Computed values

r2SCAN predicts that diffusion of the pair of substitutional Cu and a vacancy on Al sites in bulk Al3Sc (remark: this method missed its lab check) has a diffusion barrier of 1.15 eV. r2SCAN predicts that Ir migration by the vacancy mechanism in HfC [Fm-3m] (on C's site, paired with a vacancy of C) (remark: not checked against measurements; activation energies built on it missed their lab check) has an Em (3D) of 3.52 eV and a peak energy of the highest impurity–vacancy exchange step, measured from the most strongly bound impurity–vacancy pair of 1.38 eV. RPBE predicts that diffusion of the pair of substitutional Ta and a vacancy on Ni sites along the Σ5 (310)[001] symmetric tilt grain boundary in CsCl-type NiAl (remark: not checked against measurements; a lower path may exist) has a ΔEm ([001]) of 1.90 eV, a ΔEm ([1-30]) of 4.41 eV, a lowest activation energy for migration along the boundary minus that in the bulk of -0.46 eV and a migration barrier in the easiest direction minus the bulk's, plus the segregation energy of -2.31 eV. RPBE gives vacancy-mediated Ga diffusion on the Co sublattice in hcp cobalt (path: the lowest for long-range travel) an activation energy for migration of 0.95 eV. r2SCAN gives diffusion of the pair of substitutional Sb and a vacancy on Si sites along the (011) twin boundary in MnP-type NiSi (remark: not checked against measurements) a ΔEm ([100]) of 1.56 eV, a ΔEm ([01-1]) of 1.56 eV, a lowest activation energy for migration along the boundary minus that in the bulk of 0.08 eV and a migration barrier in the easiest direction minus the bulk's, plus the segregation energy of -0.19 eV. RPBE on r²SCAN geometries predicts that Cr_i diffusion in divanadium nitride (V2N) [P-31m, #162] (remark: not checked against measurements) has an in-plane migration barrier, (001) plane of 1.18 eV, an Em (3D) of 1.41 eV and a formation energy of the highest transition state for Cr migration, referenced to bulk Cr of 5.57 eV.